Calculations on Cd-doped BP (F-43m, 3.12% of B sites substituted, 1.3×10²¹ cm⁻³) (periodically repeated neutral dopants, lattice constants fixed at the undoped r2SCAN values, no SOC) with r2SCAN (remark: not checked against measurements; its carriers are neither clearly free nor bound) yield an E$_{C}$(doped) − E$_{C}$(undoped) with the host cores aligned of 0.074 eV, an unfolded spectral weight of the conduction band minimum of 93 % and a Cd character of the CBM of 2.1 %.
With TASK on r2SCAN geometries, we obtain for heavily carbon-doped InAlP$_{2}$ (P-4m2) with 12.5% indium-site substitution (1.4×10²¹ cm⁻³) (chemically ordered alloy, supercell of neutral dopants, lattice constants from undoped r2SCAN, m dopant site, SOC not included) (remark: not checked against measurements; another form is close in energy, and other methods may prefer it) an E$_{C}$(doped) − E$_{C}$(undoped) with the host cores aligned of 0.065 eV, an unfolded spectral weight of the conduction band minimum of 59 %, a C character of the CBM of 2.7 % and a minority-minus-majority spin splitting of the conduction band minimum (CBM) of -0.007 eV.